DFT results

According to r2SCAN, the H-Se pair (Hᵢ–Se_Si) in diamond cubic silicon [Fd3̄m] (charge 0, C3v symmetry, atom: the defect's H, with 1 Si as neighbours) has a harmonic zero-point energy difference (H minus D) of 63 meV.